Calculated properties

DFT (PBEsol) gives AlSc₂N₃ (C2/m) a volume of 10.3 Å³ per atom.
DFT-LDA gives RhTeS₂ (C2/m) (+2.4% biaxial strain in the (001) plane) a computed band gap of 0.00 eV.
r2SCAN meta-GGA gives AlCuAu₂ (P4/mmm) an energy of formation of -0.25 eV per atom.
WC predicts that AlIr₂Ca₂Si (P4mm) has a density of states within about 0.2 eV of the Fermi level of 0.473 states/eV per atom.
DFT (PBEsol) gives InAu₅F₈ (I-4m2) (remark: without LO-TO splitting) a top optical phonon of 456 cm⁻¹.
RPA@r2SCAN gives BSH (P2₁/m) an energy of formation of -0.34 eV per atom.
DFT-LDA gives GaPtTiSc (P4mm) a density of states within about 0.2 eV of the Fermi level of 0.904 states/eV per atom and a mean Fermi velocity of 2.555 10⁵ m/s.
DFT-LDA predicts that Cu₁₀NiCo (C2/m) has a volume of 10.6 Å³ per atom.